Computed values

CaBaTe2 (I4_1/amd); r²SCAN+rVV10; average net Bader charge per Ba atom: 1.39 e; average net Bader charge per Ca atom: 1.51 e; average net Bader charge per Te atom: -1.45 e
K3GaTe3 (P21/c); r²SCAN+rVV10; average net Bader charge per K atom: 0.80 e; average net Bader charge per Ga atom: 0.68 e; average net Bader charge per Te atom: -1.02 e
WTbO4Br (P-1); DFT-r2SCAN; average net Bader charge per Tb atom: 2.26 e; average net Bader charge per W atom: 3.00 e; average net Bader charge per O atom: -1.14 e; average net Bader charge per Br atom: -0.70 e
K3Hg3(SO3)2Br5 (Pnma); DFT-r2SCAN; average net Bader charge per K atom: 0.90 e; average net Bader charge per Hg atom: 0.64 e; average net Bader charge per S atom: 3.08 e; average net Bader charge per Br atom: -0.47 e; average net Bader charge per O atom: -1.41 e
PuTl2Br6 (P-31m); r²SCAN+rVV10; average net Bader charge per Tl atom: 0.70 e; average net Bader charge per Pu atom: 2.05 e; average net Bader charge per Br atom: -0.57 e
C24H30N8O6S2 (P-1); r²SCAN+rVV10; average net Bader charge per C atom: 0.14 e; average net Bader charge per H atom: 0.24 e; average net Bader charge per O atom: -1.41 e; average net Bader charge per N atom: -1.12 e; average net Bader charge per S atom: 3.39 e
HfCu6Zn5 (Cmmm); DFT-r2SCAN; average net Bader charge per Hf atom: 1.49 e; average net Bader charge per Cu atom: -0.34 e; average net Bader charge per Zn atom: 0.11 e
TaCo2Rh (P4/mmm); DFT-r2SCAN; average net Bader charge per Ta atom: 1.37 e; average net Bader charge per Co atom: -0.23 e; average net Bader charge per Rh atom: -0.92 e
SnUCl6 (P-31c); r²SCAN+U; average net Bader charge per U atom: 2.44 e; average net Bader charge per Sn atom: 1.41 e; average net Bader charge per Cl atom: -0.64 e
PtGeSe (P2_13); DFT-r2SCAN; average net Bader charge per Pt atom: -0.43 e; average net Bader charge per Ge atom: 0.77 e; average net Bader charge per Se atom: -0.34 e
Ca4LaAg2 (P21/m); DFT-r2SCAN; average net Bader charge per Ca atom: 1.05 e; average net Bader charge per La atom: 0.66 e; average net Bader charge per Ag atom: -2.44 e
Y6Pt5Ag (Immm); DFT-r2SCAN; average net Bader charge per Y atom: 1.73 e; average net Bader charge per Pt atom: -1.87 e; average net Bader charge per Ag atom: -1.03 e
InSI (P21/c); r²SCAN+rVV10; average net Bader charge per In atom: 1.31 e; average net Bader charge per S atom: -0.88 e; average net Bader charge per I atom: -0.43 e
Co12Gd2P7 (P-6); DFT-r2SCAN; average net Bader charge per Gd atom: 1.55 e; average net Bader charge per Co atom: 0.14 e; average net Bader charge per P atom: -0.69 e
Pd2RhSe6 (C2/m); r²SCAN+rVV10; average net Bader charge per Pd atom: 0.29 e; average net Bader charge per Rh atom: 0.33 e; average net Bader charge per Se atom: -0.15 e
RbSb2Cl7 (P-1); r²SCAN+rVV10; average net Bader charge per Rb atom: 0.89 e; average net Bader charge per Sb atom: 1.70 e; average net Bader charge per Cl atom: -0.61 e
Ca2Au3As (Fmmm); DFT-r2SCAN; average net Bader charge per Ca atom: 1.48 e; average net Bader charge per Au atom: -0.76 e; average net Bader charge per As atom: -0.67 e
SrZnIn6 (P4/mmm); DFT-r2SCAN; average net Bader charge per Sr atom: 1.42 e; average net Bader charge per Zn atom: -0.24 e; average net Bader charge per In atom: -0.20 e
ThGa2Br6 (Pnnm); r²SCAN+rVV10; average net Bader charge per Ga atom: 0.69 e; average net Bader charge per Th atom: 2.43 e; average net Bader charge per Br atom: -0.64 e
C17H16BrClN2Pt (P-1); r²SCAN+rVV10; average net Bader charge per N atom: -1.31 e; average net Bader charge per H atom: 0.08 e; average net Bader charge per Pt atom: 0.49 e; average net Bader charge per C atom: 0.10 e; average net Bader charge per Br atom: -0.10 e; average net Bader charge per Cl atom: -0.62 e
C12H34Cl6O14Tb2 (P-1); r²SCAN+rVV10; average net Bader charge per Tb atom: 2.28 e; average net Bader charge per H atom: 0.33 e; average net Bader charge per C atom: 0.48 e; average net Bader charge per O atom: -1.21 e; average net Bader charge per Cl atom: -0.74 e
RuO2F (Pnna); DFT-r2SCAN; average net Bader charge per Ru atom: 2.15 e; average net Bader charge per O atom: -0.75 e; average net Bader charge per F atom: -0.66 e
SnIn5Sr2 (I4mm); DFT-r2SCAN; average net Bader charge per Sr atom: 1.35 e; average net Bader charge per In atom: -0.36 e; average net Bader charge per Sn atom: -0.89 e
Y3ScAl8 (R3m); DFT-r2SCAN; average net Bader charge per Y atom: 1.38 e; average net Bader charge per Sc atom: 1.35 e; average net Bader charge per Al atom: -0.69 e
Al3FeBa (Pm-3m); DFT-r2SCAN; average net Bader charge per Ba atom: 0.94 e; average net Bader charge per Fe atom: -3.56 e; average net Bader charge per Al atom: 0.87 e
Pd3AgB (Amm2); DFT-r2SCAN; average net Bader charge per Pd atom: -0.18 e; average net Bader charge per Ag atom: 0.17 e; average net Bader charge per B atom: 0.37 e
Rh9CrTi2 (P4/mmm); DFT-r2SCAN; average net Bader charge per Ti atom: 1.56 e; average net Bader charge per Cr atom: 1.03 e; average net Bader charge per Rh atom: -0.46 e
Ca3Ga2Si2 (C2/m); DFT-r2SCAN; average net Bader charge per Ca atom: 1.37 e; average net Bader charge per Ga atom: -0.78 e; average net Bader charge per Si atom: -1.27 e
Mg2Au3Zn5 (Cmc21); DFT-r2SCAN; average net Bader charge per Mg atom: 1.61 e; average net Bader charge per Au atom: -1.43 e; average net Bader charge per Zn atom: 0.22 e
CuTi4O2 (Cmcm); DFT-r2SCAN; average net Bader charge per Ti atom: 1.21 e; average net Bader charge per Cu atom: -1.79 e; average net Bader charge per O atom: -1.52 e
fcc erbium trihydride; DFT-r2SCAN; average net Bader charge per Er atom: 1.87 e; average net Bader charge per H atom: -0.62 e
PdAg3Br6Cl2 (C2/m); r²SCAN+rVV10; average net Bader charge per Ag atom: 0.65 e; average net Bader charge per Pd atom: 0.69 e; average net Bader charge per Br atom: -0.26 e; average net Bader charge per Cl atom: -0.53 e